An In atom (with a share of the trapped electrons; neighbours O at 2.13, 2.15, 2.19, 2.22 and 2.46 Å; nearest metal Ga at 2.62 Å; 3.14 Å from the defect) at interstitial H (charge -1; as a hydroxyl; nearest metals Ga at 2.4 Å, Zn at 2.5 Å, In at 2.5 Å, Zn at 3.0 Å and In at 3.0 Å) in low-density a-InGaZnO4 (ρ = 4.75 g/cm³) was studied in HSE06 ΔSCF on r2SCAN geometries (remark: not checked against measurements; a learned potential made the glass; it may ionize in a larger cell; metals trap two of the electrons, and in HSE06 such forms are almost never as stable as charge +1; without the cell's charged background, about 0.2 eV higher per unit of positive charge), where its core-level In 3d binding-energy shift (relative to its element's mean in the defect-free film) equals -0.88 eV.